Calculated properties

When the reaction Co(acac)3(g) + 2 SiH3CH3(g) → CoSi2(s) + 2 CH3CCH(g) + 3 CH2CO(g) + C2H4(g) + 3 CO(g) + 15/2 H2(g) (acac: acetylacetonate) is calculated with ωB97M(2) with measured sublimation enthalpies and rev-vdW-DF2's formation energy of the solid (remark: the same calculation in ωB97M-V missed its lab check), the reaction enthalpy at 298 K is 11.70 eV.

We ran CCSD(T) with measured sublimation enthalpies and rev-vdW-DF2's formation energy of the solid on the reaction MoOCl4(g) + 7/2 SiH2I2(g) → MoSi2(s) + 5/6 SiCl4(g) + 2/3 SiClI3(g) + H2O(g) + 5 HI(g) and found that its reaction enthalpy at 298 K is -2.77 eV.